Computed values

PET-OMat-S (machine-learned potential) predicts that SnGeO4 (space group Pmn2_1) ((010) biaxial strain, ε = +2%) has an E_strain of 8.108 meV per atom and an average in-plane stress (σ_xx + σ_yy)/2 (tensile > 0) of 5.579 GPa.
PET-OMAD-S+D3(BJ) (machine-learned potential) gives theta-aluminum oxide (ε = +4.5% along [010], all other strain components zero) an E_strain of 21.76 meV per atom and an applied uniaxial stress (σ > 0 for tension) of 15.73 GPa.
PBEsol gives MgPb2S2Se (space group P-3m1) (+3% biaxial strain parallel to (0001), zero out-of-plane strain) an E_strain of 16.34 meV per atom and an average in-plane stress (σ_xx + σ_yy)/2 (tensile > 0) of 3.611 GPa.
r²SCAN gives WMoN2 (space group P3m1) (+2% biaxial strain in the (0001) plane) (remark: doubtful) an E_strain of 18.03 meV per atom.
PBE predicts that wurtzite InSb (space group P63mc) (-1.6% biaxial strain in the (0001) plane) has an E_strain of 4.902 meV per atom and an average in-plane stress (σ_xx + σ_yy)/2 (tensile > 0) of -1.382 GPa.
PET-OMAD-S (machine-learned potential) predicts that W3Mo5N8 (space group P-3m1) (-2% biaxial strain in the (0001) plane) has an E_strain of 16.09 meV per atom and an average in-plane stress (σ_xx + σ_yy)/2 (tensile > 0) of -13.54 GPa.
PET-OMat-S (machine-learned potential) predicts that ditantalum silicide (space group I4/mcm) ((100) biaxial strain, ε = +1.5%) has an E_strain of 7.162 meV per atom and an average in-plane stress (σ_xx + σ_yy)/2 (tensile > 0) of 4.756 GPa.
PBEsol predicts that InGaPSb (space group R3m) (ε = +1.6% along [0001], all other strain components zero) has an E_strain of 2.328 meV per atom and an applied uniaxial stress (σ > 0 for tension) of 1.790 GPa.
PBEsol predicts that monoclinic WO3 (space group P21/c) (+2% uniaxial strain along [010], other dimensions held) has an E_strain of 1.137 meV per atom and an applied uniaxial stress (σ > 0 for tension) of 1.876 GPa.
Tersoff (force field) gives SiGe (space group Pm) (-1% biaxial strain in the (001) plane) an E_strain of 2.738 meV per atom and an average in-plane stress (σ_xx + σ_yy)/2 (tensile > 0) of -2.075 GPa.
SevenNet-0 (machine-learned potential) gives TiVGe2 (space group Pmm2) (+2.25% shear strain between [001] and [010]) (remark: doubtful: it relaxed to a cell whose proportions differ from the given one's by over 8%) an E_strain of 2.041 meV per atom and a shear stress component of 1.799 GPa.
PET-OMat-S (machine-learned potential) gives a sheet of NiCoBr4 (biaxial in-plane strain ε = +1.5%) an E_strain of 3.060 meV per atom and a mean in-plane 2D stress (positive = tensile) of 0.793 N/m.